First-principles data

Q: What does HSE06 hybrid DFT give for a 2D sheet of Sb<sub>2</sub>Se<sub>3</sub> (antimony selenide) (No. 62) (thickness 1 layer) (remark: doubtful: the step to a band edge, which was taken from another method's bands, may not hold here)?
A: The computed E<sub>g</sub>^dir is 1.371 eV.
As measured, bulk Sb2Se3 (orthorhombic, Pnma) has a smallest direct gap of 1.17 eV (298 K).

Q: What does revTPSS give for the (1 1 0) surface plane of zinc-blende SiGe (H-capped slab of thickness 9.8 Å)?
A: The IP is 4.6 eV.